Simulation summary

When melt-quenched amorphous Ge–As–Se (32 at.% Ge, 20 at.% As and 48 at.% Se) is calculated with a learned potential, the volumetric mass density is 4.445 g/cm^3, the number density is 35.16 atoms/nm³ and the mean coordination number ⟨r⟩ is 2.864. We ran r2SCAN+rVV10 on melt-quenched amorphous LaTiZrHfO<sub>x</sub> (La:Ti:Zr:Hf = 49:23:16:12) (remark: a learned potential made the glass) and found that its volumetric mass density is 6.078 g/cm^3, its elastic modulus (E) is 104 GPa, its average cation coordination number is 6.51, its average bond length is 2.294 angstrom and its formation energy per atom (E<sub>form</sub>) is -3.68 eV per atom.